Computed values

TlC4O2F2 (P-1), +1.5% uniaxial deformation along [010]
functional: r²SCAN
ΔE vs. the undeformed cell: 0.009 meV/atom
uniaxial stress (+ tensile, − compressive): 0.294 GPa

Sr3Al3Si2SbO14 (P321), biaxially strained by +1.5% in the (0001) plane, cell otherwise fixed
functional: GGA-PBEsol
ΔE vs. the undeformed cell: 3.567 meV/atom
half-trace of the in-plane stress tensor (compression negative): 3.289 GPa